We ran DFT (r2SCAN) on $\mathrm{Al_{Si}}$-$\mathrm{H_{i}}$ in 4H-SiC (most favourable atomic arrangement for each defect charge) (remark: the pair may not be bound; not checked against measurements) and found that its charge-state transition level (2−/0) referenced to the VBM is 2.14 eV, its pressure coefficient of the energy separation from the VBM up to the (0/-2) level is 0 meV/GPa and its ∂(E$_{CBM}$ − ε(0/-2))/∂P is 2 meV/GPa.

We ran hybrid DFT (HSE06) on $\mathrm{Ru_{Al}}$ in Al$_7$ScN$_8$ (Cm) (alloy with ordered site occupancy, 2a crystallographic site with 4 adjacent nitrogen atoms, 1.91 Å away on average) (remark: less sure for a partly filled d or f shell; a charge may not be stable; the host's gap may be too narrow) and found that its charge-state transition level (3−/2−) referenced to the VBM is 5.32 eV and its charge-state transition level (3−/2−) under the CBM is 0.05 eV.

We ran hybrid DFT (HSE06) on $\mathrm{Zn_{i}}$ in zinc-blende SiGe (chemically ordered alloy, most stable configuration at every charge state) (remark: not checked against measurements) and found that its charge-state transition level (1+/2+) referenced to the VBM is 0.14 eV, its pressure coefficient of the energy separation from the VBM up to the (+2/+1) level is 0 meV/GPa and its ∂(E$_{CBM}$ − ε(+2/+1))/∂P is -18 meV/GPa.

When $\mathrm{C_{i}}$ in polar orthorhombic HfO$_2$ (Pca2$_1$) is calculated with DD-RSH-CAM (remark: a lower state may be missing; a charge may not be stable; this method missed its lab check), the charge-state transition level (2−/1−) referenced to the VBM is 4.56 eV and the charge-state transition level (2−/1−) under the CBM is 2.54 eV.

When interstitial Ta in CuAu-ordered GaAlAs2 (P-4m2) (an ordered alloy) is calculated with DD-RSH-CAM (remark: a lower state may be missing; spin-orbit coupling matters here, and is left out; less sure for a partly filled d or f shell; this method missed its lab check), the charge-state transition level (1+/2+) referenced to the VBM is 0.97 eV, the charge-state transition level (1+/2+) under the CBM is 1.06 eV, the charge-state transition level (0/1+) referenced to the VBM is 1.39 eV, the charge-state transition level (0/1+) under the CBM is 0.64 eV, the charge-state transition level (1−/0) referenced to the VBM is 1.89 eV and the charge-state transition level (1−/0) under the CBM is 0.14 eV.

We ran dielectric-dependent range-separated hybrid r2SCAN on free-standing 1T-PtSe$_2$ monolayer with an H interstitial inside the layer (remark: such values missed their lab check) and found that its charge-state transition level (1−/0) referenced to the VBM is 1.65 eV, its charge-state transition level (1−/0) under the CBM is 0.82 eV and its ε(0/-1) − E$_{vac}$ is -4.79 eV.

We ran r2SCAN+rVV10 on Cu substituting for S in free-standing monolayer 2H-WS$_2$ (remark: such values missed their lab check) and found that its charge-state transition level (0/1+) referenced to the VBM is 0.62 eV, its charge-state transition level (0/1+) under the CBM is 1.35 eV, its ε(+1/0) − E$_{vac}$ is -5.33 eV, its charge-state transition level (1−/0) referenced to the VBM is 1.71 eV, its charge-state transition level (1−/0) under the CBM is 0.27 eV and its ε(0/-1) − E$_{vac}$ is -4.25 eV.

When interstitial Mg in C (Fd-3m) is calculated with G0W0 from r2SCAN + r2SCAN relaxation energies (remark: the carriers may be the host's own; a lower state may be missing; an unsure finite-size correction; the host's gap may be too narrow; not converged with the cell's size; not checked against measurements), the charge-state transition level (1+/2+) referenced to the VBM is 2.70 eV.

We ran DD-RSH-CAM + a hydrogenic model with r2SCAN's band mass on Sb on Zn's site in ZnInGaO4 (R3m) (remark: the host's gap may be too wide) and found that its charge-state transition level (0/1+) referenced to the VBM is 4.44 eV and its charge-state transition level (0/1+) under the CBM is 0.03 eV.

When substitutional Ta on the Mo site next to Te vacancy in freestanding 2H-MoTe$_2$ monolayer is calculated with hybrid DFT (HSE06) (remark: such values missed their lab check), the charge-state transition level (0/1+) referenced to the VBM is -0.12 eV, the charge-state transition level (0/1+) under the CBM is 1.69 eV, the ε(+1/0) − E$_{vac}$ is -5.34 eV, the charge-state transition level (1−/0) referenced to the VBM is 0.56 eV, the charge-state transition level (1−/0) under the CBM is 1.01 eV and the ε(0/-1) − E$_{vac}$ is -4.65 eV.

When a vacancy of Mo in free-standing monolayer 2H-MoSe2 is calculated with rev-vdW-DF2 (remark: such values missed their lab check), the charge-state transition level (0/1+) referenced to the VBM is 0.05 eV, the charge-state transition level (0/1+) under the CBM is 1.44 eV, the ε(+1/0) − E$_{vac}$ is -5.48 eV, the charge-state transition level (1−/0) referenced to the VBM is 0.85 eV, the charge-state transition level (1−/0) under the CBM is 0.65 eV and the ε(0/-1) − E$_{vac}$ is -4.69 eV.

We ran r2SCAN with HSE06 band edges on $\mathrm{As_{Li}}$ in ferroelectric TaLiO$_3$ (remark: the host's gap is unsure) and found that its charge-state transition level (2+/4+) referenced to the VBM is 2.92 eV and its charge-state transition level (2+/4+) under the CBM is 2.51 eV.